Calculated properties

compound & symmetry & system & functional & result & lab value \\
\hline
CeGa & Cmcm & +2% biaxial strain in the (001) plane & vdW-DF-cx & average DOS within approximately ±0.2 eV of the Fermi level 3.392 states/eV per atom; ⟨v$_F$⟩ 0.686 10⁵ m/s; spin polarisation near the Fermi level 72.06 %; largest local magnetic moment (spin contribution) 0.724 μ_B & - \\
Hf$_5$C$_4$O & R$\bar{3}$m & -2% uniaxial strain along [11-20] & HSE06 & average DOS within approximately ±0.2 eV of the Fermi level 0.237 states/eV per atom & - \\
D03-ordered Fe$_3$Al & - & - & MS-B86bl & average DOS within approximately ±0.2 eV of the Fermi level 1.055 states/eV per atom; ⟨v$_F$⟩ 2.589 10⁵ m/s; spin polarisation near the Fermi level -55.72 %; largest local magnetic moment (spin contribution) 2.371 μ_B & ordered moment = 1.46 μB (for Fe, Fe II site, average) \\
RuPtCoAl$_3$ & P4mm & - & BLYP & average DOS within approximately ±0.2 eV of the Fermi level 0.321 states/eV per atom; spin polarisation near the Fermi level 4.59 %; largest local magnetic moment (spin contribution) 0.317 μ_B & - \\
CoSe & I4/m & - & HSE06 & average DOS within approximately ±0.2 eV of the Fermi level 0.766 states/eV per atom & - \\
Y4SiSe3 & I4/mmm & - & LDA & average DOS within approximately ±0.2 eV of the Fermi level 0.340 states/eV per atom & - \\
IrCuAl$_2$ & Cmme & - & HSEsol+SOC & average DOS within approximately ±0.2 eV of the Fermi level 0.050 states/eV per atom & - \\
Ti2VMoC4 & C2/m & - & LDA & average DOS within approximately ±0.2 eV of the Fermi level 0.407 states/eV per atom & - \\
IrSnS4 & P2/m & - & r2SCAN+D3(BJ) & average DOS within approximately ±0.2 eV of the Fermi level 0.441 states/eV per atom & - \\
BaMg2La & Fm-3m & - & LDA & average DOS within approximately ±0.2 eV of the Fermi level 1.077 states/eV per atom; ⟨v$_F$⟩ 3.354 10⁵ m/s & - \\
PtNi$_3$Se$_6$ & R3 & - & rVV10 & average DOS within approximately ±0.2 eV of the Fermi level 0.602 states/eV per atom & - \\
Sn$_2$Zn$_3$Se$_3$Te$_2$ & R$\bar{3}$m & - & r²SCAN & average DOS within approximately ±0.2 eV of the Fermi level 0.133 states/eV per atom & - \\
MoReTe$_4$ & P$\bar{6}$m2 & at 6 GPa & r²SCAN & average DOS within approximately ±0.2 eV of the Fermi level 0.568 states/eV per atom & - \\
Hf$_3$B$_4$ & Immm & at 5 GPa & r²SCAN & average DOS within approximately ±0.2 eV of the Fermi level 0.310 states/eV per atom & - \\
ScPt5As & P4/mmm & - & LAK & average DOS within approximately ±0.2 eV of the Fermi level 0.203 states/eV per atom & - \\
Sr$_4$Mg$_5$La & P4/mmm & - & GGA-PBEsol & average DOS within approximately ±0.2 eV of the Fermi level 0.886 states/eV per atom; G$_{Hill}$ 14.90 GPa; Hill-averaged Young's modulus 36.92 GPa; second-order elastic constant C$_{11}$ 33.65 GPa; second-order elastic constant C$_{12}$ 19.96 GPa; second-order elastic constant C$_{13}$ 18.04 GPa & - \\